* hydroxylated (0001) surface of wurtzite ZnO with 5.6 bridging OH groups per nm², Ga atom (in CH4GaO; bonded to O and C, and to 2 O of the surface) of the adsorbed product of the step O-GaMe2* + H2O → O-GaMe(OH)* + CH4 (earlier: GaMe3 binds at O-H and loses Me as CH4), coverage 0.92 per nm²: r²SCAN+rVV10 (remark: the slab has an unscreened polarization field; the product may have lower forms) bond distance R(Ga–O) 1.91 angstrom, bond distance R(Ga–C) 1.95 angstrom, distance from Ga to the nearest surface O atom 1.81 angstrom, length of the longest bond from gallium to surface oxygen 1.95 angstrom, vertical distance above the highest heavy atom of the adsorbate-free surface 1.3 angstrom